Q: What does HSE06 give for the (010) KGeF2Cl surface [P21/m] (t_film = 8.8 Å)?
A: The calculated lowest direct bandgap is 4.788 eV.